DFT results

Task: estimate the r²SCAN result for LiYF₄ (yttrium lithium fluoride) (P4/mmm).
Answer: hole mass (harmonic mean over directions) 2.388 m_e

Task: estimate the HSEsol result for Li2Tl2STe2Se (C2).
Answer: hole mass (harmonic mean over directions) 0.322 m_e, shear modulus (Hill average) 13.57 GPa, Young's modulus (Hill average) 35.53 GPa, highest zone-centre vibration of the computed cell 370.4 cm⁻¹, energy of mixing from Li2Tl2STe3 and Li2Tl2SSe3 in the C2 structure 4.898 meV/atom and Poisson's ratio (Hill average) 0.309

Q: What does MGGAC give for Ce₂N₂Te (P3̄m1)?
A: The hole mass (harmonic mean over directions) is 0.879 m_e.

Task: estimate the GGA-PBEsol result for Li2MgZnSb2 (P-4m2).
Answer: hole mass (harmonic mean over directions) 0.162 m_e, shear modulus (Hill average) 27.08 GPa, Young's modulus (Hill average) 67.02 GPa, elastic constant C11 81.71 GPa and elastic constant C12 17.76 GPa